r2SCAN+rVV10 with HSE06 band edges run on cubic ZnS(110) grown on Ga₂Te₅(121) finished: ΔEv (film relative to the substrate) = -0.872 eV, ΔEc (film relative to the substrate) = 1.04 eV
r2SCAN+rVV10 with HSE06 band edges run on NaBr(100) grown on Li₂PdO₂(001) finished: ΔEv (film relative to the substrate) = -1.84 eV, ΔEc (film relative to the substrate) = 0.249 eV
r2SCAN+rVV10 with HSE06 band edges run on CaSc₂O₄(001) grown on PbTe(100) finished: ΔEv (film relative to the substrate) = -2.56 eV, ΔEc (film relative to the substrate) = 2.25 eV
r2SCAN+rVV10 with HSE06 band edges run on Te(101̄0) grown on InVO₄(010) finished: ΔEv (film relative to the substrate) = 3.85 eV, ΔEc (film relative to the substrate) = -0.387 eV
r2SCAN+rVV10 with HSE06 band edges run on KMgF₃(100) grown on WSe₂(0001) finished: ΔEv (film relative to the substrate) = -4.18 eV, ΔEc (film relative to the substrate) = 4.20 eV
r2SCAN+rVV10 with HSE06 band edges run on YOF(0001) grown on NaInS₂(101̄1) finished: ΔEv (film relative to the substrate) = -1.44 eV, ΔEc (film relative to the substrate) = 2.41 eV
r2SCAN+rVV10 with HSE06 band edges run on Fm-3m Li2O(111) on Fm-3m ZrO2(111) finished: ΔEv (film relative to the substrate) = 2.79 eV, ΔEc (film relative to the substrate) = 4.46 eV
r2SCAN+rVV10 with HSE06 band edges run on Si₃Ge(112) [diamond structure (110)] grown on InBr(110) finished: ΔEv (film relative to the substrate) = -0.179 eV, ΔEc (film relative to the substrate) = -0.660 eV
r2SCAN+rVV10 with HSE06 band edges run on P41212 TeO2(101) on P-3m1 SrMg2Bi2(10-11) finished: ΔEv (film relative to the substrate) = -3.69 eV, ΔEc (film relative to the substrate) = -0.130 eV
r2SCAN+rVV10 with HSE06 band edges run on F-43m CdS(100) on C2/c V2Se9(110) finished: ΔEv (film relative to the substrate) = -0.819 eV, ΔEc (film relative to the substrate) = -0.242 eV
r2SCAN+rVV10 with HSE06 band edges run on LiBr(100) grown on ZnSe(110) finished: ΔEv (film relative to the substrate) = -1.40 eV, ΔEc (film relative to the substrate) = 2.40 eV
r2SCAN+rVV10 with HSE06 band edges run on SrBi₂O₄(100) grown on AlP(110) finished: ΔEv (film relative to the substrate) = -1.35 eV, ΔEc (film relative to the substrate) = -0.0794 eV
r2SCAN+rVV10 with HSE06 band edges run on Fm-3m PbS(111) on R-3m TlBiS2(0001), fit 2 finished: ΔEv (film relative to the substrate) = 0.278 eV, ΔEc (film relative to the substrate) = 0.325 eV
r2SCAN+rVV10 with HSE06 band edges run on P-3m1 MgI2(0001) on P63/mmc GaS(0001) finished: ΔEv (film relative to the substrate) = -0.614 eV, ΔEc (film relative to the substrate) = 1.25 eV
r2SCAN+rVV10 with HSE06 band edges run on orthorhombic BaTiO₃(010) grown on TaBO₄(100) finished: ΔEv (film relative to the substrate) = -0.507 eV, ΔEc (film relative to the substrate) = -2.29 eV
r2SCAN+rVV10 with HSE06 band edges run on K₂O(111) grown on Sr₂TiO₄(001) finished: ΔEv (film relative to the substrate) = 1.19 eV, ΔEc (film relative to the substrate) = 0.875 eV
r2SCAN+rVV10 with HSE06 band edges run on Pnma K2SO4(100) on Pbam Ca2SnO4(010) finished: ΔEv (film relative to the substrate) = -1.29 eV, ΔEc (film relative to the substrate) = 1.82 eV
r2SCAN+rVV10 with HSE06 band edges run on I41/amd Mg2NF(001) on R-3m KErS2(10-14) (remark: 4f levels left out) finished: ΔEv (film relative to the substrate) = 0.344 eV, ΔEc (film relative to the substrate) = 0.817 eV
r2SCAN+rVV10 with HSE06 band edges run on Pm-3m BaSnO3(100) on Fm-3m PbS(100) finished: ΔEv (film relative to the substrate) = -2.52 eV, ΔEc (film relative to the substrate) = -0.379 eV
r2SCAN+rVV10 with HSE06 band edges run on Fm-3m Li2S(111) on F-43m CdS(111)B, fit 3 finished: ΔEv (film relative to the substrate) = -0.644 eV, ΔEc (film relative to the substrate) = 1.57 eV
r2SCAN+rVV10 with HSE06 band edges run on Fm-3m NaCl(110) on Pnma SrTa2O6(001), fit 3 finished: ΔEv (film relative to the substrate) = -0.605 eV, ΔEc (film relative to the substrate) = 1.28 eV
r2SCAN+rVV10 with HSE06 band edges run on I-42d SiO2(101) on P41212 TeO2(101) finished: ΔEv (film relative to the substrate) = -2.28 eV, ΔEc (film relative to the substrate) = 1.42 eV
r2SCAN+rVV10 with HSE06 band edges run on KI(100) grown on Sr₄As₂O(001) finished: ΔEv (film relative to the substrate) = -2.08 eV, ΔEc (film relative to the substrate) = 0.885 eV
r2SCAN+rVV10 with HSE06 band edges run on TiO₂(100) (P4₂/mnm) grown on Ga₄GeO₈(001), coincidence cell 2 finished: ΔEv (film relative to the substrate) = 0.410 eV, ΔEc (film relative to the substrate) = -0.463 eV
r2SCAN+rVV10 with HSE06 band edges run on rhombohedral Al₂O₃(011̄2) grown on SiO₂(001) (I4̄2d) finished: ΔEv (film relative to the substrate) = 0.985 eV, ΔEc (film relative to the substrate) = 1.35 eV
r2SCAN+rVV10 with HSE06 band edges run on Bi₄Ge₃O₁₂(100) grown on 4H SiC(112̄0) finished: ΔEv (film relative to the substrate) = -1.34 eV, ΔEc (film relative to the substrate) = 0.0962 eV
r2SCAN+rVV10 with HSE06 band edges run on KLaO₂(101̄4) grown on GaP(110) finished: ΔEv (film relative to the substrate) = -0.938 eV, ΔEc (film relative to the substrate) = 1.98 eV
r2SCAN+rVV10 with HSE06 band edges run on PbTe(100) grown on Y₆WO₁₂(112̄0) finished: ΔEv (film relative to the substrate) = 2.30 eV, ΔEc (film relative to the substrate) = -1.73 eV
r2SCAN+rVV10 with HSE06 band edges run on Fddd Sc2S3(001) on F-43m CdTe(110) finished: ΔEv (film relative to the substrate) = -0.734 eV, ΔEc (film relative to the substrate) = -0.0931 eV
r2SCAN+rVV10 with HSE06 band edges run on Er₂O₂Se(0001) grown on Ag₂O₃(010) (remark: 4f levels left out) finished: ΔEv (film relative to the substrate) = 1.05 eV, ΔEc (film relative to the substrate) = 2.32 eV
r2SCAN+rVV10 with HSE06 band edges run on PbClF(001) grown on RbYS₂(0001) finished: ΔEv (film relative to the substrate) = -4.18 eV, ΔEc (film relative to the substrate) = -3.11 eV
r2SCAN+rVV10 with HSE06 band edges run on LiCl(100) grown on In₂Ge₂O₇(010) finished: ΔEv (film relative to the substrate) = 0.633 eV, ΔEc (film relative to the substrate) = 4.65 eV